First-principles data

r2SCAN meta-GGA gives LuVO$_{3}$ perovskite an average volume per atom of 11.0 Å3/atom.